At the transition-state theory on RPBE//r2SCAN+rVV10 level, the etch step (*CH2)(*O)2SiF + CH3F(g) → (*O)2SiF2 + *CH2(CH3) (CH3F breaking the Si-C back bond; CH2 in place of one of the site's O neighbours) on hydroxylated α-cristobalite SiO2(101) with 4.9 single silanols per nm² (1.63 nm² cell) (remark: r2SCAN+rVV10 missed its lab check on barriers) shows a log10 of the rate of passing over the activation barrier in s⁻¹ per available site, gas reactant at 1 Torr, 25 °C of -54.7, a log10 of the rate of passing over the activation barrier in s⁻¹ per available site, gas reactant at 1 Torr, 250 °C of -30.3 and a log10 of the rate of passing over the activation barrier in s⁻¹ per available site, gas reactant at 1 Torr, 600 °C of -17.0.
At the transition-state theory on HSE06-D3(BJ)//r2SCAN+rVV10 level, the reaction Si2H6(g) + H* → Si2H5* + H2(g) (exchange with a surface group; the molecule's Si atom gives one of its own H atoms to the leaving group, and takes the surface's) at a surface Si atom that is rebonded to a step on H-covered Si(001)-2×1 with rebonded SB steps (4.73 nm² cell) (remark: not checked against measurements) shows a log10 of the gas-surface reaction rate in s⁻¹ per free site at a reactant gas pressure of 1 Torr and 400 °C of -8.8, a log10 of the gas-surface reaction rate in s⁻¹ per free site at a reactant gas pressure of 1 Torr and 600 °C of -5.8, a log10 of the gas-surface reaction rate in s⁻¹ per free site at a reactant gas pressure of 1 Torr and 800 °C of -4.0, a log10 of the gas-surface reaction rate in s⁻¹ per free site at a reactant gas pressure of 1 Torr and 1000 °C of -2.6, a log10 of the rate coefficient in s⁻¹ for crossing the barrier out of the adsorbed state at 400 °C of -2.2 and a log10 of the rate coefficient in s⁻¹ for crossing the barrier out of the adsorbed state at 600 °C of 1.5.